Q: What does DFT (PBEsol) give for YRhGa in Pnma, No. 62 (r2SCAN structure, axes b < a < c)?
A: The areal ballistic conductance for transport normal to the (111) plane is 0.574 ×10¹⁵ S/m².